At the HSE06 (partly with r²SCAN force constants) + T-matrix and Boltzmann transport level, Al on the C site in 3C-SiC (charge state +1, 2 unpaired electrons, free-carrier scattering neglected, defect concentration 1 × 10²⁰ cm⁻³) (remark: the same calculation in r2SCAN missed its lab check on dopants that give free carriers; the defect's scattering is probably a little low; leaves out scattering by the defect's spin or reorientation; rough, as its electronic state depends on the k-points) shows an average phonon-defect scattering rate at 2 THz of 0.80 ns⁻¹, an average phonon-defect scattering rate at 3 THz of 5.6 ns⁻¹, an average phonon-defect scattering rate at 4 THz of 43 ns⁻¹, an average phonon-defect scattering rate at 6 THz of 330 ns⁻¹, an average phonon-defect scattering rate at 8 THz of 240 ns⁻¹ and an average phonon-defect scattering rate at 12 THz of 150 ns⁻¹. According to PBEsol (partly with r²SCAN force constants) + T-matrix and Boltzmann transport, substitutional Au in diamond (C) (1×10^20 uncharged defects per cm³, each with 3 unpaired electrons) (remark: the same calculation in r2SCAN missed its lab check; leaves out scattering by the defect's spin or reorientation; from a small supercell, whose images affect the defect strongly) has an average phonon-defect scattering rate at 4 THz of 400 ns⁻¹, an average phonon-defect scattering rate at 6 THz of 96 ns⁻¹, an average phonon-defect scattering rate at 8 THz of 42 ns⁻¹, an average phonon-defect scattering rate at 12 THz of 46 ns⁻¹, an average phonon-defect scattering rate at 16 THz of 110 ns⁻¹ and an average phonon-defect scattering rate at 24 THz of 110 ns⁻¹. At the HSE06 (partly with r²SCAN force constants) + T-matrix and Boltzmann transport level, As on the B site in zinc-blende BP (1×10²⁰ cm⁻³ of defects in the +2 charge state, neglecting phonon-carrier scattering) (remark: the same calculation in r2SCAN missed its lab check on dopants that give free carriers; from a small supercell, whose images affect the defect strongly) shows an average phonon-defect scattering rate at 1.5 THz of 0.17 ns⁻¹, an average phonon-defect scattering rate at 2 THz of 0.62 ns⁻¹, an average phonon-defect scattering rate at 3 THz of 4.9 ns⁻¹, an average phonon-defect scattering rate at 4 THz of 39 ns⁻¹, an average phonon-defect scattering rate at 6 THz of 170 ns⁻¹ and an average phonon-defect scattering rate at 8 THz of 100 ns⁻¹. At the r²SCAN + T-matrix and Boltzmann transport level, Pt on the Si site in β-Si$_{3}$N$_{4}$ in P6$_{3}$/m (charge state -4, off-center Pt, free-carrier scattering neglected, defect concentration 1×10²⁰ cm⁻³) (remark: this method missed its lab check on dopants that give free carriers; the defect's scattering is probably a little low; this method makes the pure crystal's conductivity far too high) shows an average phonon-defect scattering rate at 2 THz of 54 ns⁻¹, an average phonon-defect scattering rate at 3 THz of 320 ns⁻¹, an average phonon-defect scattering rate at 4 THz of 340 ns⁻¹, an average phonon-defect scattering rate at 6 THz of 170 ns⁻¹, an average phonon-defect scattering rate at 8 THz of 240 ns⁻¹ and an average phonon-defect scattering rate at 12 THz of 250 ns⁻¹. According to PBEsol (partly with r²SCAN force constants) + T-matrix and Boltzmann transport, Si on Be's site in wurtzite BeO in P63mc (charge +2, no free-carrier scattering, 1e20 defects/cm³) (remark: the same calculation in r2SCAN missed its lab check on dopants that give free carriers; the defect's scattering is probably a little low; the force constants are rough) has an average phonon-defect scattering rate at 3 THz of 0.48 ns⁻¹, an average phonon-defect scattering rate at 4 THz of 1.8 ns⁻¹, an average phonon-defect scattering rate at 6 THz of 15 ns⁻¹, an average phonon-defect scattering rate at 8 THz of 82 ns⁻¹, an average phonon-defect scattering rate at 12 THz of 78 ns⁻¹ and an average phonon-defect scattering rate at 16 THz of 180 ns⁻¹. According to PBEsol (partly with r²SCAN force constants) + T-matrix and Boltzmann transport, V on Ge's site in diamond-cubic Ge in Fd-3m (charge -1, 2 unpaired electrons, no free-carrier scattering, 1e20 defects/cm³) (remark: the same calculation in r2SCAN missed its lab check on dopants that give free carriers; leaves out scattering by the defect's spin or reorientation; from a small supercell, whose images affect the defect strongly; the host's gap nearly or wholly closes in this functional) has an average phonon-defect scattering rate at 0.5 THz of 0.13 ns⁻¹, an average phonon-defect scattering rate at 1 THz of 3.0 ns⁻¹, an average phonon-defect scattering rate at 1.5 THz of 59 ns⁻¹, an average phonon-defect scattering rate at 2 THz of 120 ns⁻¹, an average phonon-defect scattering rate at 3 THz of 63 ns⁻¹ and an average phonon-defect scattering rate at 4 THz of 4.9 ns⁻¹. According to PBEsol (partly with r²SCAN force constants) + T-matrix and Boltzmann transport, oxygen vacancies in β-Ga$_{2}$O$_{3}$ in C2/m (3-fold O site (2 tetrahedral Ga neighbors), q = 0, defect density 1e20 cm^-3) (remark: the same calculation in r2SCAN missed its lab check; the longest shear waves are probably too slow; a lower structure may have been missed; this charge state may not be the stable one) has an average phonon-defect scattering rate at 1 THz of 0.18 ns⁻¹. At the HSE06 (partly with r²SCAN force constants) + T-matrix and Boltzmann transport level, H on the N site in InN (1×10²⁰ cm⁻³ of defects in the +2 charge state, neglecting phonon-carrier scattering) (remark: the same calculation in r2SCAN missed its lab check on dopants that give free carriers; the defect's scattering is probably a little low; rough, as an atom is too loosely held to be harmonic) shows an average phonon-defect scattering rate at 0.5 THz of 0.054 ns⁻¹, an average phonon-defect scattering rate at 1 THz of 2.5 ns⁻¹, an average phonon-defect scattering rate at 1.5 THz of 270 ns⁻¹, an average phonon-defect scattering rate at 2 THz of 49 ns⁻¹, an average phonon-defect scattering rate at 3 THz of 61 ns⁻¹ and an average phonon-defect scattering rate at 4 THz of 61 ns⁻¹.